gas-phase reaction FeCpMe(CO)2 → FeMe(CO)2 + Cp
functional: PBE0-D3(BJ)
shortest Fe-C distance to the leaving ligand in the reactant: 2.091 Å
longest Fe-C distance to the leaving ligand in the reactant: 2.100 Å
total Wiberg-Mayer bond order to the leaving ligand: 1.23
Bader charge on the leaving ligand in the reactant: -0.22 e
electronic dissociation energy to unrelaxed fragments: 503 kJ/mol

(0001) surface of β-Si₃N₄ with NH₂ and NH coverages of 6.0 and 6.0 nm⁻², Cl atom (in Cl2Hf; bonded to Hf; one of 2 alike) of the adsorbed product of the step N-H* + N-HfCl3* → (N)2HfCl2* + HCl (earlier: HfCl4 binds at N-H and loses Cl as HCl), coverage 0.67 per nm²
functional: PBEsol ΔSCF on r2SCAN+rVV10 geometries
remark: its lab check passed, but had no case like this; the product may have lower forms
core-level Cl 2p3/2 binding energy (from the vacuum level of the adsorbate-free surface, calibrated to one measured line): 202.20 eV

clean tungsten (110) versus OH-terminated amorphous SiO₂ (4.1 OH/nm²), initial uptake of HfCl4 after the inhibitor iodoethane (100 Pa; a layer with a one-molecule gap in each cell wherever it stays), precursor at 10 Pa
functional: transition-state theory on rev-vdW-DF2//r2SCAN+rVV10 (no better than guessing on published processes)
remark: this method missed its lab check on sticking probabilities; first steps on ideal surfaces, not a film's selectivity; one patch of a glass that a learned potential made; the slab has a lower form; this approach missed its lab check on selectivity; uptake on W(110) may be too high
log10 of the uptake rate on W(110) over that on SiO2 (150 °C): 0.1
log10 of the uptake rate on W(110) over that on SiO2 (250 °C): 0.2

bare ruthenium (0001) substrate, band of the C-H stretch of CH3 bonded to N (the highest in wavenumber of 5 such; one mode per cell) at the reacting site after the step Hf(NMe2)4 → Hf(NMe2)3* + NMe2*, 1.0 nm² cell
functional: rev-vdW-DF2
remark: the product may have lower forms
mean length of the stretching bonds: 1.098 Å

the aqueous conversion of [Cu(C2H4NO2)(OH)(H2O)2] (square pyramidal, doublet, ligand bound by 1 amine N and 1 carboxyl O) to [Cu(C2H4NO2)(OH)(H2O)] (square planar, doublet, ligand bound by 1 amine N and 1 carboxyl O), balanced by liquid water; ligand, in any protonation state: glycinate
functional: r2SCAN-D4/SMD//B3LYP-D4 with no outer waters
remark: not checked against measurements
standard Gibbs energy change at 25 °C: -0.7 kJ/mol

Al_S point defect in suspended monolayer 2H-WS₂
functional: DFT-HSE06
remark: the spin is unsure; such sites, shapes and spins missed their lab check
net spin moment (charge -1): 2 μB

W₅Si₃ (space group I4/mcm), O substituting for W in an off-center position, the 16k W site
functional: DFT-PBEsol
remark: not checked against measurements
formation energy relative to that of O's most stable site (extreme W-rich limit, where a native defect costs no energy): 0.81 eV
formation energy relative to that of O's most stable site (extreme Si-rich limit, where a native defect costs no energy): 0.44 eV
formation energy relative to that of O's most stable site (chemical potentials midway between their two extremes): 0.44 eV

the reaction CH4* → CH3* + H* on Rh(111) precovered with 4.0 CH per nm², 1.01 nm² cell
functional: harmonic transition-state theory on RPBE//rev-vdW-DF2
log10 of the forward rate constant in s⁻¹ (200 °C): 2.3
log10 of the forward rate constant in s⁻¹ (300 °C): 3.7
log10 of the forward rate constant in s⁻¹ (400 °C): 4.8
log10 of the backward rate constant in s⁻¹ (300 °C, per site at unit coverages): 8.8
log10 of the reaction probability per collision from the gas (300 °C, if the layer doesn't block it): -9.7

amorphous phase of In-Ga-Zn-O with 2:1:1 cation stoichiometry, O atom (bonded to 2 In and 2 Ga; 3.54 Å from the defect) at interstitial H (charge -1; as a hydroxyl; nearest metals Ga at 2.4 Å, Zn at 2.5 Å, In at 2.6 Å, Zn at 2.7 Å and Ga at 3.1 Å)
functional: HSE06 on r2SCAN geometries
remark: such values missed their lab check; a learned potential made the glass; metals trap two of the electrons, and in HSE06 such forms are almost never as stable as charge +1; includes a lasting rearrangement of the glass
quadrupole coupling C_Q of ¹⁷O: 2.14 MHz

monolayer α-In₂Se₃, at -1% biaxial strain, in a form with sixfold metals and the middle anion centred (AbCaB), on the polar form's lattice
functional: HSE06 on r2SCAN+rVV10 geometries
remark: not checked against measurements
energy relative to the polar form: 156.62 meV per 5-atom cell

*CH₃C(CH₂)N → *CH₃C(CH)N + *H over Co(0001)
functional: optB88-vdW//rev-vdW-DF2
remark: not checked against measurements
reaction energy (each species adsorbed separately): 0.02 eV

interstitial O in amorphous In-Zn-O with an In/Zn atomic ratio of 1/1, at a site where it rests at charge 0 as a peroxide ion, with O bonded to In at 2.19 Å, In at 2.23 Å, In at 2.30 Å, and O bonded to Zn at 1.99 Å, In at 2.27 Å, Fermi level at the conduction band minimum, against ½O2
functional: DFT-HSE06
remark: a learned potential made the glass; not checked against measurements, and a related check on crystals missed; one site in one model
formation energy (charge 0): 1.04 eV

LiIn (space group Fd-3m), r2SCAN structure
functional: LAK + Boltzmann transport with a constant mean free path
remark: not checked against measurements; the lattice has imaginary phonons at 295 K in one or more functionals
transverse orbital magnetoresistance Δρ/ρ (averaged over three axes, with field times mean free path at 100 T nm): 4.3 %
transverse orbital magnetoresistance Δρ/ρ (averaged over three axes, with field times mean free path at 1000 T nm): 130 %
longitudinal orbital magnetoresistance Δρ/ρ (averaged over three axes, with field times mean free path at 100 T nm): 2.3 %
longitudinal orbital magnetoresistance Δρ/ρ (averaged over three axes, with field times mean free path at 1000 T nm): 50 %

N-vacancy defect near the interface between Si₂N₂O and Si(001), 0.7 Å into the amorphous Si2N2O from interface 2, at a site bonded to 3 Si
functional: DFT-HSE06
remark: one site in one model; shallow levels aren't counted; the defect moves or rebonds away from this site
stable charge across the gap of Si: 1 e

water-induced Si–Si bond scission in the Si(SiH₃)₂F-SiH₃ cluster model of silicon in aqueous solution, 3 further explicit waters, in pure water, associative path
functional: r2SCAN-D4/SMD//B3LYP-D4
remark: this method missed its lab check
Gibbs energy barrier at 25 °C (largest rise from the reactants or any minimum reached first): 97.1 kJ/mol
log10 of the Eyring rate per bond in s⁻¹ (25 °C, in pure water): -4.2

Si-I, substitutional Rh atom, net spin 0 μB at charge +1 and 1 μB at charge 0
functional: DFT-r2SCAN
remark: such values missed their lab check
emission width at 0 K (hole capture at charge 0): 0.11 eV